DFT results

Formula; Space group; Functional; Result
YHf2Cu4Si4; Immm; r²SCAN; "interband contribution to ε_2 at 3 eV 18; interband contribution to ε_2 at 5 eV 11"
BaLa4Au5; P4/mmm; r²SCAN; "interband contribution to ε_2 at 0.5 eV 52; interband contribution to ε_2 at 0.75 eV 31; interband contribution to ε_2 at 1 eV 20; interband contribution to ε_2 at 1.25 eV 14; interband contribution to ε_2 at 1.5 eV 13; interband contribution to ε_2 at 2 eV 15"
CaRu2Al2B; P4/mmm; r²SCAN; "interband contribution to ε_2 at 0.5 eV 26; interband contribution to ε_2 at 0.75 eV 22; interband contribution to ε_2 at 1 eV 20; interband contribution to ε_2 at 1.25 eV 16; interband contribution to ε_2 at 1.5 eV 11; interband contribution to ε_2 at 2 eV 9.6"
Hf3CN2; Immm; r²SCAN; "interband contribution to ε_2 at 0.5 eV 49; interband contribution to ε_2 at 0.75 eV 11; interband contribution to ε_2 at 1 eV 10; interband contribution to ε_2 at 1.25 eV 7.7; interband contribution to ε_2 at 1.5 eV 3.4; interband contribution to ε_2 at 2 eV 1.9"
SrPdGaGe2; I-4m2; r²SCAN; "interband contribution to ε_2 at 0.5 eV 30; interband contribution to ε_2 at 0.75 eV 33; interband contribution to ε_2 at 1 eV 30; interband contribution to ε_2 at 1.25 eV 16; interband contribution to ε_2 at 1.5 eV 26; interband contribution to ε_2 at 2 eV 19"
YMg3Pd; P21/m; r²SCAN; "interband contribution to ε_2 at 0.5 eV 101; interband contribution to ε_2 at 0.75 eV 65; interband contribution to ε_2 at 1 eV 48; interband contribution to ε_2 at 1.25 eV 31; interband contribution to ε_2 at 1.5 eV 22; interband contribution to ε_2 at 2 eV 16"
La2Pd4SnSi3; P-4m2; r²SCAN; "interband contribution to ε_2 at 3 eV 6.4; interband contribution to ε_2 at 5 eV 7.7"
CaMgCu2; Pnma; r²SCAN; "interband contribution to ε_2 at 0.5 eV 122; interband contribution to ε_2 at 0.75 eV 74; interband contribution to ε_2 at 1 eV 54; interband contribution to ε_2 at 1.25 eV 30; interband contribution to ε_2 at 1.5 eV 18; interband contribution to ε_2 at 2 eV 8.2"
TiSi; Cmcm; r²SCAN; "interband contribution to ε_2 at 0.5 eV 65; interband contribution to ε_2 at 0.75 eV 50; interband contribution to ε_2 at 1 eV 37; interband contribution to ε_2 at 1.25 eV 29; interband contribution to ε_2 at 1.5 eV 23; interband contribution to ε_2 at 2 eV 17"
MgIn; Pmma; r²SCAN; "interband contribution to ε_2 at 3 eV 5.6; interband contribution to ε_2 at 5 eV 1.0"
ScMgCu4Zn2; P4/mmm; r²SCAN; "interband contribution to ε_2 at 0.5 eV 82; interband contribution to ε_2 at 0.75 eV 44; interband contribution to ε_2 at 1 eV 32; interband contribution to ε_2 at 1.25 eV 33; interband contribution to ε_2 at 1.5 eV 20; interband contribution to ε_2 at 2 eV 11"
ScTi4N6; Cmcm; r²SCAN; "interband contribution to ε_2 at 0.5 eV 12; interband contribution to ε_2 at 0.75 eV 16; interband contribution to ε_2 at 1 eV 9.5; interband contribution to ε_2 at 1.25 eV 5.0; interband contribution to ε_2 at 1.5 eV 2.4; interband contribution to ε_2 at 2 eV 2.4"
EuPt2H6; P4/mmm; r²SCAN; "interband contribution to ε_2 at 0.5 eV 199; interband contribution to ε_2 at 0.75 eV 37; interband contribution to ε_2 at 1 eV 21; interband contribution to ε_2 at 1.25 eV 18; interband contribution to ε_2 at 1.5 eV 10; interband contribution to ε_2 at 2 eV 4.0"
Sr2Au6In; P-3m1; r²SCAN; "interband contribution to ε_2 at 0.5 eV 60; interband contribution to ε_2 at 0.75 eV 51; interband contribution to ε_2 at 1 eV 38; interband contribution to ε_2 at 1.25 eV 30; interband contribution to ε_2 at 1.5 eV 22; interband contribution to ε_2 at 2 eV 15"
HoPd2Si; Pnma; r²SCAN; "interband contribution to ε_2 at 0.5 eV 48; interband contribution to ε_2 at 0.75 eV 35; interband contribution to ε_2 at 1 eV 27; interband contribution to ε_2 at 1.25 eV 27; interband contribution to ε_2 at 1.5 eV 27; interband contribution to ε_2 at 2 eV 23"
Ta2MnRh; P4/mmm; r²SCAN; "interband contribution to ε_2 at 0.5 eV 52; interband contribution to ε_2 at 0.75 eV 37; interband contribution to ε_2 at 1 eV 37; interband contribution to ε_2 at 1.25 eV 29; interband contribution to ε_2 at 1.5 eV 25; interband contribution to ε_2 at 2 eV 29"